LAK ΔSCF on r2SCAN geometries run on amorphous InGaZnO₄ cooled from the melt at 3 K/ps, In atom (neighbours O at 1.98, 2.05, 2.06, 2.25 and 2.32 Å; nearest metal Zn at 2.91 Å), defect-free quenched configuration #3 (remark: not checked against measurements; a learned potential made the glass) finished: core-level In 3d binding-energy shift (relative to its element's mean in the defect-free film) = -0.35 eV